DFT results

NiCu3 (R-3m) by GGA-PBEsol (remark: doubtful) → mean Fermi velocity 5.488 10⁵ m/s
FePdCo2 (P4/mmm) by DFT-LDA (remark: doubtful) → mean Fermi velocity 3.059 10⁵ m/s
L12 Pt3Zn (Pm-3m), +2% uniaxial strain along [001] by GGA-PBEsol (remark: doubtful) → mean Fermi velocity 4.064 10⁵ m/s
TaCo2Ag (P4/mmm) by GGA-PBE → mean Fermi velocity 4.100 10⁵ m/s, Drude plasma energy (mean over directions) 2.586 eV, Drude plasma energy (in the basal plane) 2.769 eV, Drude plasma energy (along c) 2.174 eV, resistivity times mean free path, ρλ (mean over directions) 40.03 10⁻¹⁶ Ω m², resistivity times mean free path, ρλ (in the basal plane) 35.07 10⁻¹⁶ Ω m²
Cu3Au-type TiPt3 by DFT-LDA → mean Fermi velocity 2.749 10⁵ m/s
Gd2SeP (R-3m) by GGA-PBEsol → mean Fermi velocity 4.196 10⁵ m/s, largest spin moment on one atom 6.766 μB
L10 NiCu, -1.6% biaxial strain in the (001) plane by GGA-PBE → mean Fermi velocity 3.094 10⁵ m/s
hcp Pd, -1% biaxial strain in the (10-10) plane by GGA-PBEsol (remark: doubtful) → mean Fermi velocity 2.475 10⁵ m/s
AuSb2 (Fm-3m) by r2SCAN+D4 → mean Fermi velocity 11.40 10⁵ m/s, elastic constant C11 86.54 GPa, elastic constant C12 79.27 GPa, elastic constant C44 -13.51 GPa
InNaO (P4/mmm) by GGA-PBE (remark: doubtful) → mean Fermi velocity 5.841 10⁵ m/s
SnSbF (P-6m2) by optB88-vdW (remark: doubtful) → mean Fermi velocity 5.965 10⁵ m/s
AuIn (Cmmm) by GGA-PBE (remark: doubtful) → mean Fermi velocity 9.896 10⁵ m/s